## In2Te3 [Imm2]
r2SCAN+rVV10 and r2SCAN results
average electronic dielectric constant: 9.20

## Ba3SiO5 [I4/mcm]
DFT-r2SCAN results
average electronic dielectric constant: 3.60
⟨ε_static⟩: 22.1
mean polar optical phonon energy: 46 meV
average phonon energy: 38 meV

## copper scandium telluride CuScTe2 [#160]
r2SCAN+rVV10 and r2SCAN results
average electronic dielectric constant: 12.84

## barium tin antimonide Ba2SnSb2 [#36]
r2SCAN+rVV10 and r2SCAN results
average electronic dielectric constant: 13.00

## Cu2MgGeSe4 [#121]
DFT-r2SCAN results
average electronic dielectric constant: 9.51

## lithium zinc germanide Li2ZnGe [#216]
DFT-r2SCAN results
average electronic dielectric constant: 21.67

## ordered GeTe0.5Se0.5 [#160]
r2SCAN+rVV10 and r2SCAN results
average electronic dielectric constant: 15.73

## Pb2Se5 [P1]
r2SCAN+rVV10 and r2SCAN results
average electronic dielectric constant: 14.32

## Sr6GaN5 [P63/mcm]
DFT-r2SCAN results
average electronic dielectric constant: 5.38

## chalcopyrite AgInS2 [I-42d]
DFT-r2SCAN results
average electronic dielectric constant: 6.60
⟨ε_static⟩: 9.8
mean polar optical phonon energy: 34 meV
average phonon energy: 21 meV

## silver palladium oxide Ag2PdO2 [#71]
DFT-r2SCAN results
average electronic dielectric constant: 9.84

## Sr4V2O9 [P-3c1]
DFT-r2SCAN results
average electronic dielectric constant: 4.28

## SrSnSeS [#25]
r2SCAN+rVV10 and r2SCAN results
average electronic dielectric constant: 11.76

## Ga4GeSb2Se [#121]
r2SCAN+rVV10 and r2SCAN results
average electronic dielectric constant: 14.43

## ordered Sn0.5Ge0.5Te [#160]
r2SCAN+rVV10 and r2SCAN results
average electronic dielectric constant: 19.24

## BiGeTe3 [#162]
r2SCAN+rVV10 and r2SCAN results
average electronic dielectric constant: 14.77